formula  space group  case  method  remark  result
PdPtNi2Si4 (palladium platinum nickel silicide)  P1, #1  P1-ordered, unlike-pair fraction 33%  GGA-PBEsol  -  electronic density of states near the Fermi level (within about 0.4 eV) 0.304 states/eV per atom; ΔE vs. Pm order -1.311 meV atom⁻¹
Ag2Ba2S2Se  C2/m, #12  -  r2SCAN+D3(BJ)  doubtful: it includes the strain energy of another functional's geometry  heat of formation -1.43 eV atom⁻¹